Computed values

| compound | space group | case | method | remark | ²⁷Al isotropic hyperfine coupling constant [MHz] | axial hyperfine coupling constant b of ²⁷Al with A∥ = a + 2b [MHz] |
|---|---|---|---|---|---|---|
| alpha-Al2O3 | - | (H_i–C_Al) defect complex, charge -1, spin 1/2, about C1 symmetry, nucleus: Al with 6 O at 1.83 to 2.02 Å, 2.94 Å from the atom with the most spin | PBEsol on HSE06 geometries | this charge is never the stable one; the isotropic part lacks core polarization | 9.34 | 1.07 |
| wurtzite AlN | P63mc | vacancy of Al next to a vacancy of N, charge +1, spin 1/2, about C1 symmetry, nucleus: Al with 4 N at 1.86 to 1.89 Å, 1.86 Å from the atom with the most spin | r2SCAN on HSE06 geometries | the isotropic part lacks core polarization | -28.8 | 1.16 |